Calculated properties

We ran r2SCAN on the (001) surface of WMo6 [C2/m] (10.4 Å film) and found that its D(E) averaged from about 0.2 eV below to about 0.2 eV above E_F is 0.865 states/eV per atom.

We ran PBE on a sheet of Se6 Sn2 Ti1 [C2/m, #12] (1 layer) and found that its D(E) averaged from about 0.2 eV below to about 0.2 eV above E_F is 0.240 states/eV per atom.

When the (010) surface of WVO4 [Cmmm] (6.7 Å film) is calculated with LDA, the D(E) averaged from about 0.2 eV below to about 0.2 eV above E_F is 0.616 states/eV per atom.

We ran PBEsol on a (010) film of Mo1 Ta1 (about 9 Å thick ({110} on the underlying cubic axes), with W for the outermost Ta) and found that its D(E) averaged from about 0.2 eV below to about 0.2 eV above E_F is 0.763 states/eV per atom.

We ran PBEsol on the (110) surface of Al4 Ni1 [I4/m, #87] (4.3 Å film) and found that its D(E) averaged from about 0.2 eV below to about 0.2 eV above E_F is 0.686 states/eV per atom.

We ran PBE on a (110) film of Ag2 Ge1 Li1 (about 9 Å thick, with In for the outermost Ag) and found that its D(E) averaged from about 0.2 eV below to about 0.2 eV above E_F is 0.268 states/eV per atom.

When the (100) surface of PtNiGeSi [Pmn21] (7.0 Å film) is calculated with PBE, the D(E) averaged from about 0.2 eV below to about 0.2 eV above E_F is 0.465 states/eV per atom.

We ran vdW-DF2 on a sheet of TiS2 [P-3m1] (1 layer) (remark: doubtful: the average over energy may be far from the value at the Fermi level itself, and can even change the other way) and found that its D(E) averaged from about 0.2 eV below to about 0.2 eV above E_F is 0.130 states/eV per atom.

We ran PBEsol on C1 Ge1 Si2 [P3m1, #156] and found that its D(E) averaged from about 0.2 eV below to about 0.2 eV above E_F is 0.254 states/eV per atom and its mean carrier speed at the Fermi energy is 5.606 10⁵ m/s.

When In2 P1 Sb1 [R3m, #160] is calculated with RPBE, the D(E) averaged from about 0.2 eV below to about 0.2 eV above E_F is 0.051 states/eV per atom.

When a sheet of Hf1 Te2 [P-3m1, #164] (2 layers) is calculated with vdW-DF-cx, the D(E) averaged from about 0.2 eV below to about 0.2 eV above E_F is 0.277 states/eV per atom.

When TiSi [Cmmm] is calculated with r2SCAN+rVV10, the D(E) averaged from about 0.2 eV below to about 0.2 eV above E_F is 0.520 states/eV per atom and the mean carrier speed at the Fermi energy is 4.660 10⁵ m/s.

We ran PBE on the (001) surface of C3 Nb2 Ta1 [Immm, #71] (4.8 Å film) and found that its D(E) averaged from about 0.2 eV below to about 0.2 eV above E_F is 0.610 states/eV per atom.

When ZrWSi [Ima2] is calculated with WC, the D(E) averaged from about 0.2 eV below to about 0.2 eV above E_F is 0.546 states/eV per atom.

When a (010) film of B2 Fe1 Ni1 (about 9 Å thick (on the ordered crystal's own axes), with Mn for the outermost Fe) is calculated with PBE, the D(E) averaged from about 0.2 eV below to about 0.2 eV above E_F is 0.439 states/eV per atom, the spin polarization ratio near the Fermi energy is -14.73 % and the maximum local spin moment is 2.050 μ_B.

When the (10-10) surface of N1 Ta1 [P6_3/mmc, #194] (10.0 Å film) is calculated with vdW-DF-C09, the D(E) averaged from about 0.2 eV below to about 0.2 eV above E_F is 0.386 states/eV per atom.

We ran LDA on C1 Hf1 N1 W1 [P3m1, #156] and found that its D(E) averaged from about 0.2 eV below to about 0.2 eV above E_F is 0.353 states/eV per atom and its mean carrier speed at the Fermi energy is 3.727 10⁵ m/s.

When the (100) surface of Nb1 P1 Se1 [Immm, #71] (5.1 Å film) is calculated with r2SCAN, the D(E) averaged from about 0.2 eV below to about 0.2 eV above E_F is 0.645 states/eV per atom.

When the (110) surface of Au1 Ir1 Ni2 [Pmmm, #47] (6.5 Å film) is calculated with PBE, the D(E) averaged from about 0.2 eV below to about 0.2 eV above E_F is 1.535 states/eV per atom, the spin polarization ratio near the Fermi energy is -22.61 % and the maximum local spin moment is 0.719 μ_B.

We ran BLYP on the (001) surface of Al2 Cu1 Mg1 [Cmcm, #63] (7.0 Å film) and found that its D(E) averaged from about 0.2 eV below to about 0.2 eV above E_F is 0.407 states/eV per atom.

We ran LDA on the (100) surface of Cu3 Sc1 [I4/mmm, #139] (3.9 Å film) and found that its D(E) averaged from about 0.2 eV below to about 0.2 eV above E_F is 0.754 states/eV per atom.

When the (110) surface of Au1 Ir1 Mn2 [P4/mmm, #123] (4.0 Å film) is calculated with PBE (remark: not the ground state), the D(E) averaged from about 0.2 eV below to about 0.2 eV above E_F is 0.847 states/eV per atom, the spin polarization ratio near the Fermi energy is 26.41 % and the maximum local spin moment is 4.177 μ_B.

When a (111) film of Nb3 Sn1 (about 7 Å thick) is calculated with PBE, the D(E) averaged from about 0.2 eV below to about 0.2 eV above E_F is 1.296 states/eV per atom.

When the (10-10) surface of hcp Pd (19.2 Å film) is calculated with BLYP (remark: doubtful), the D(E) averaged from about 0.2 eV below to about 0.2 eV above E_F is 1.893 states/eV per atom.

When CaC2-type LaC2 is calculated with PBE, the D(E) averaged from about 0.2 eV below to about 0.2 eV above E_F is 0.327 states/eV per atom and the mean carrier speed at the Fermi energy is 7.570 10⁵ m/s.

When a (010) film of LaPt2GeSi (about 11 Å thick ({100} on the underlying tetragonal axes), with Sc for the outermost La) is calculated with r2SCAN+SOC, the D(E) averaged from about 0.2 eV below to about 0.2 eV above E_F is 0.459 states/eV per atom.

We ran r2SCAN+SOC on LiAuAsCl [Pmmn] (remark: doubtful: the k-mesh, or the interpolation on it, may be too coarse) and found that its D(E) averaged from about 0.2 eV below to about 0.2 eV above E_F is 0.132 states/eV per atom.

We ran PBE on the (010) surface of B2 Co1 Ni1 [Pmc2_1, #26] (11.7 Å film) and found that its D(E) averaged from about 0.2 eV below to about 0.2 eV above E_F is 0.538 states/eV per atom.

We ran r2SCAN+SOC on the (001) surface of tetragonal WSi2 (3.9 Å film) and found that its D(E) averaged from about 0.2 eV below to about 0.2 eV above E_F is 0.904 states/eV per atom.

We ran PBE on the (100) surface of Nb1 O4 Ti1 [Cmmm, #65] (13.4 Å film) and found that its D(E) averaged from about 0.2 eV below to about 0.2 eV above E_F is 0.491 states/eV per atom.

We ran BLYP on the (010) surface of Ge1 Ni4 Si1 [Pmn2_1, #31] (5.0 Å film) and found that its D(E) averaged from about 0.2 eV below to about 0.2 eV above E_F is 0.752 states/eV per atom.

We ran PBEsol on PbCdTe2 [R-3m] and found that its D(E) averaged from about 0.2 eV below to about 0.2 eV above E_F is 0.126 states/eV per atom.